Computed values

| compound | symmetry | functional | remark | mean altermagnetic splitting in HSE06 [eV] |
|---|---|---|---|---|
| NaBiCu2O4 | Imm2 | a study of an altermagnet's splitting in HSE06 (with r2SCAN's k-mesh correction) | - | 0.043 |
| RbCuCl2F | C2/c | a test of r2SCAN's magnetic order (no splitting calculated) | - | 0.000 |
| Cs2BeMn2Se4 | P4_2/nnm | a study of an altermagnet's splitting in HSE06 (with r2SCAN+rVV10's k-mesh correction) | from a coarse k-mesh | 0.112 |
| Rb3MnH5 | I4/mcm | a test of r2SCAN's magnetic order (no splitting calculated) | - | 0.000 |
| ordered Na0.5Li0.5O2 | C2 | a test of r2SCAN's magnetic order (no splitting calculated) | - | 0.000 |
| LuFeO2(OH)2 | Cc | a study of an altermagnet's splitting in HSE06 (with r2SCAN+U's k-mesh correction) | from a coarse k-mesh | 0.047 |
| Ni2GaOF5 | Pmn2_1 | hybrid DFT (HSE06) | - | 0.000 |
| RbRu2O5Cl | Cm | a study of an altermagnet's splitting in HSE06 (with r2SCAN+rVV10's k-mesh correction) | - | 0.087 |